At the r²SCAN+rVV10 level, Mo1 O2 Sc1 (P2/c) shows a maximum magnetic moment on an individual atom of 1.55 μB, a J_s of 0.00 T, a magnitude of the spin polarisation P at the Fermi energy of 0.00 % and an energy of the lowest non-ferromagnetic order relative to the ferromagnetic state of -268 meV per magnetic atom.
According to r2SCAN meta-GGA, FePd2Au (P4/mmm) has a magnetization M of 1.0 μ_B/atom.
At the r2SCAN meta-GGA level, a (010)-oriented surface of Bi1 O16 Sn7 (Immm) shows an ionization potential (IP) of 7.4 eV.
According to a hydrogen-like model (on r²SCAN+rVV10's band mass), interstitial Ga in CdGaSbTe (R3m) (remark: a hydrogen-like estimate) has a donor ionization energy ΔE_D from the conduction band edge of 0.00 eV and a deepest defect level measured from the nearest band edge of 0.00 eV.